Compound & Symmetry & System & Method & Remark & Result \\
\hline
RuNbTa2(110) surface & Fm-3m, no. 225 & 9.0 Å thick film & r2SCAN+SOC & - & surface energy 2.70 J/m² \\
SnGe3Si6 & Imm2, no. 44 & neutral Ge monovacancy (VGe) (site 3 of 3), 30-atom cell, chemical potentials of the pure elements & DFT (PBEsol) & doubtful: a label or description may not fit the structure that was computed & defect formation energy 1.10 eV \\